Calculations on a C atom (bonded to H, 2 C and Pt; one of 4 alike) of intact adsorbed Pt(MeCp)Me3 on bare monoclinic HfO2(-111) (coverage 0.76 per nm²) with r²SCAN on r²SCAN+rVV10 geometries yield an atoms-in-molecules (AIM) charge on C in the ground state of -0.08 e, a Bader charge on core-ionised C, counting the hole's positive charge of -1.21 e, an extra electrons in the adsorbate's Bader volumes with the core hole relative to the ground state (overestimate of charge transfer) of 0.10 and a highest minus lowest initial-state C 1s core-level shift (CLS) among like atoms of 0.38 eV.